Simulation summary

Q: What does HISS give for a sheet of Sb6SeTe8 (C2/m) (1 layer)?
A: The calculated smallest valence-to-conduction band gap at the same k-point is 1.279 eV and the hole effective mass (harmonic mean over directions) is 0.229 m0.

Task: estimate the HSE12s result for orthorhombic BeSiN2.
Answer: calculated smallest valence-to-conduction band gap at the same k-point 6.847 eV